## amorphous LaAlO3 network, reaction La-O + H2O → La-OH + H-O of one molecule with one La-O bond, at one 2.5 Å bond picked as typical, with the attacked La bonded to 8 O, and the leaving O to 1 Al and 3 La at angles of 92°, 98° and 104° to the bond, at the transition state
r²SCAN+rVV10 results
remark: a learned potential made the glass; other bonds change too; the attacked bond doesn't fully break; a higher saddle may lie on the way
r(La_attacked–O_leaving): 2.68 Å
distance of the molecule's oxygen atom from the attacked lanthanum atom: 2.56 Å
separation of the migrating hydrogen from the molecule-derived oxygen: 1.28 Å
d(O_leaving–H_transferred): 1.11 Å